Calculated properties

DFT-PBE gives a thin film exposing the (010) face of disilicon dinitride oxide (slab thickness of about 8 Å) an electron affinity of 3.50 eV.
DFT-PBEsol predicts that the (001) surface of orthorhombic BaBr2 (Pnma) (9.9 Å film) has an electron affinity of 1.96 eV.
DFT-PBE gives the (10-11) surface of Li2HfN2 (P-3m1) (10.0 Å film) an electron affinity of 2.25 eV.
r²SCAN+rVV10 predicts that a nanosheet of 3R-molybdenum disulfide (2-layer) (remark: doubtful) has an electron affinity of 4.24 eV. In experiments on MoS2 (P63/mmc), the electron affinity is 4 eV.
DFT-PBE gives the (111) surface of Mg2Si (Fm-3m) (14.6 Å film) an electron affinity of 2.52 eV.
HSE06@PBE gives a (110)-oriented surface of tin dioxide (I-42d, no. 122) (film thickness 8.3 Å) an electron affinity of 6.31 eV. When SnO2 (P42/mnm) is measured, the electron affinity is 5 eV.
DFT-HSE06 gives a (010)-oriented surface of Mg$_{5}$ZnO$_{6}$ (Cmmm, no. 65) (film thickness 6.3 Å) an electron affinity of 1.73 eV.
DFT-PBEsol gives a (100)-oriented surface of AgCuIn$_{2}$S$_{4}$ (I-4, no. 82) (film thickness 11.2 Å) an electron affinity of 4.14 eV.